Simulation summary

1. NdScO3 (space group Pnma), neutral O vacancy: r2SCAN meta-GGA (remark: 4f moments left out) change of the net moment by a vacancy 0.00 μB
2. Nb2RhZr2 (105) surface (space group #139): r2SCAN meta-GGA work function 4.28 eV
3. AlV4W3 (0001) surface (space group #160): r2SCAN meta-GGA (remark: on the V side of (0001), O next to V, H to V and W) energy of H2O's fragments side by side in r2SCAN -2.56 eV
4. N10PbSi7 (space group #7): the study of doping limits (r2SCAN, against HSE06's band edges) n-type doping limit below the conduction-band bottom 0.90 eV
5. GeLa4Te3 (space group #65): r2SCAN meta-GGA volume 33.7 Å³ per atom
6. O6Ti2Zr (space group #1): HSE06 with spin-orbit coupling band gap with spin-orbit coupling in HSE06 4.38 eV, spin splitting at the valence edge in HSE06 0.000 meV, linear coefficient of the valence edge's spin splitting in HSE06 0.01 eV Å, share of Rashba's pattern in the valence edge's spins in HSE06 0.00 %, spin splitting at the conduction edge in HSE06 3 meV, valley splitting of the valence edge in HSE06 0.000 meV
7. HoLi3P2 (space group #164): r2SCAN meta-GGA electronic permittivity by r2SCAN 10.02
8. Pt2SeS (space group P-4m2): r2SCAN+rVV10 energy of formation -0.41 eV per atom